First-principles data

| Formula | System | Method | Remark | Bader atomic charge q(N) in the electronic ground state [e] | N Bader charge (core-hole state, incl. hole charge) [e] |
|---|---|---|---|---|---|
| β-Si3N4(0001) (6.0 NH2/nm², 6.0 NH/nm²) | surface N atom (bonded to 2 H and Si, and to Hf of the adsorbate; 0.2 Å above the adsorbate-free surface's top heavy atom) beside the adsorbed product of the step N-H* + Hf(NEt2)4 → N-Hf(NEt2)3* + HNEt2, adsorbate coverage of 0.67 per nm² | r²SCAN on r²SCAN+rVV10 geometries | the product may have lower forms | -1.62 | -1.46 |